HSE06 hybrid DFT run on BaMo₆Te₆ [#174] (remark: doubtful: the k-mesh, or the interpolation on it, may be too coarse) finished: calculated E_LUMO − E_HOMO = 0.061 eV
PBE0 run on KBaVF₆ [#156], neutral F vacancy (site 2 of 2), supercell size: 27 atoms finished: calculated E_LUMO − E_HOMO = 1.144 eV, cell spin magnetic moment = 7 Bohr magnetons, maximum local spin moment = 2.249 Bohr magnetons
DFT-LDA run on CdHg₃STe₃ [#38], S-site Cl, 1-in-4 replacement finished: calculated E_LUMO − E_HOMO = 0.000 eV
HSE06 hybrid DFT run on SrV₃O₇ [#59], O-site Cl (2-fold site), doped with 7.14% chlorine finished: calculated E_LUMO − E_HOMO = 3.096 eV
HSE06 hybrid DFT run on ordered Sn₀.₂₅Ge₀.₇₅Te [#160], Sn-site Sb, 1-in-4 replacement finished: calculated E_LUMO − E_HOMO = 0.000 eV
DFT (PBEsol) run on Ca₂MnSbO₆ [#12], Sb-site As, 1-in-4 replacement (remark: not the ground state) finished: calculated E_LUMO − E_HOMO = 0.152 eV
HSE06+D3(BJ) run on SnPtSe4 [P-3m1], Al substituting for Pt, 12.5% Al finished: calculated E_LUMO − E_HOMO = 0.000 eV
AM05 run on InAl₃P₃Sb [#160], neutral Al vacancy (next to 1 P and 3 Sb), supercell size: 32 atoms finished: calculated E_LUMO − E_HOMO = 0.000 eV
r²SCAN+rVV10 run on ZrW2O8, As substituting for O (1-fold site) in a sheet, 1 in 24 finished: calculated E_LUMO − E_HOMO = 0.711 eV
HSE06+D3(BJ) run on CuSiO₃ [#51] (remark: not the ground state) finished: calculated E_LUMO − E_HOMO = 3.804 eV, maximum local spin moment = 0.752 Bohr magnetons
HSE06+D3(BJ) run on ordered In₀.₇₅Ga₀.₂₅Se [#160], Se-site Br (site 3 of 4), 1-in-16 replacement finished: calculated E_LUMO − E_HOMO = 0.000 eV
r2SCAN meta-GGA run on SnGe₂Si₄ [#8], Sn-site Bi (next to 4 Si), 1-in-6 replacement finished: calculated E_LUMO − E_HOMO = 0.000 eV